Ru adsorbed on free-standing single-layer 2H-WSe2 by HSE06 → equilibrium charge state at midgap 0.00 e, largest stable q (signed) 1 e, lowest stable charge state -1 e
H_i (intralayer) in free-standing monolayer 2H-MoS2 by dielectric-dependent range-separated hybrid r2SCAN → equilibrium charge state at midgap 1 e, largest stable q (signed) 1 e, lowest stable charge state -1 e
Si_i (intralayer) in free-standing monolayer 2H-MoTe2 by dielectric-dependent range-separated hybrid r2SCAN (remark: a charge is only barely stable) → equilibrium charge state at midgap 0.00 e, largest stable q (signed) 1 e, lowest stable charge state -1 e
Se adatom, S side, on free-standing monolayer Janus 2H-MoSSe by rev-vdW-DF2 → equilibrium charge state at midgap 0.00 e
single Y adatom on a freestanding 1T-SnS2 monolayer by HSE06 (remark: a further charge may be stable; a charge is only barely stable) → equilibrium charge state at midgap 1 e, largest stable q (signed) 2 e, lowest stable charge state 0.00 e
free-standing InSe monolayer with an Al adatom by r2SCAN+rVV10 → equilibrium charge state at midgap 1 e
Fe substituting for Pt in free-standing monolayer 1T-PtSe2 by r2SCAN+rVV10 → equilibrium charge state at midgap 0.00 e
Si_Se defect in a free-standing 2H-MoSe2 monolayer by dielectric-dependent range-separated hybrid r2SCAN → equilibrium charge state at midgap 0.00 e, largest stable q (signed) 1 e, lowest stable charge state -1 e